Calculated properties

When ordered GeS₀.₅Se₀.₅ (P2₁/m) (-0.8% [100] uniaxial strain) is calculated with rev-vdW-DF2, the atomic volume is 22.1 Å^3/atom.